Formula; Functional; Remark; Result
bilayer NiCl2O8; r2SCAN+rVV10; this method failed a lab check: normal stiffness; interlayer normal stiffness 40.9 GPa/nm
bilayer Ta4Co2PdSe12; r2SCAN+rVV10; -; "interlayer normal stiffness 65.8 GPa/nm; ks 16.9 GPa/nm; vertical gap between the layers' outermost atomic centres 1.27 angstrom"
V2Te3 in bilayer form; r2SCAN+rVV10; -; "interlayer normal stiffness 48.2 GPa/nm; ks 13.1 GPa/nm; vertical gap between the layers' outermost atomic centres 2.76 angstrom"
bilayer CuC2NH2Br; r2SCAN+rVV10; this method failed a lab check: normal stiffness; interlayer normal stiffness 47.4 GPa/nm
two-layer hexagonal BN; r2SCAN+rVV10; -; "interlayer normal stiffness 101 GPa/nm; ks 15.9 GPa/nm; vertical gap between the layers' outermost atomic centres 3.30 angstrom"
YTe2Se in bilayer form; r2SCAN+rVV10; -; "interlayer normal stiffness 58.8 GPa/nm; ks 15.4 GPa/nm; vertical gap between the layers' outermost atomic centres 3.73 angstrom"
InSe in bilayer form; r2SCAN+rVV10; -; "interlayer normal stiffness 39.6 GPa/nm; ks 12.4 GPa/nm; vertical gap between the layers' outermost atomic centres 3.11 angstrom"
PbBi2Te4 in bilayer form; r2SCAN+rVV10; -; "interlayer normal stiffness 29.5 GPa/nm; ks 17.3 GPa/nm; vertical gap between the layers' outermost atomic centres 2.94 angstrom"
bilayer Nb2GeTe4; r2SCAN+rVV10; -; "interlayer normal stiffness 49.1 GPa/nm; ks 14.9 GPa/nm; vertical gap between the layers' outermost atomic centres 3.41 angstrom"
bilayer TaNi2TeSe; r2SCAN+rVV10; -; "interlayer normal stiffness 53.8 GPa/nm; ks 14.4 GPa/nm; vertical gap between the layers' outermost atomic centres 3.28 angstrom"
Pb2Bi2Se5 in bilayer form; r2SCAN+rVV10; -; "interlayer normal stiffness 32.0 GPa/nm; ks 17.2 GPa/nm; vertical gap between the layers' outermost atomic centres 2.75 angstrom"
bilayer InSb2Se4Br; r2SCAN+rVV10; this method failed a lab check: normal stiffness; interlayer normal stiffness 76.3 GPa/nm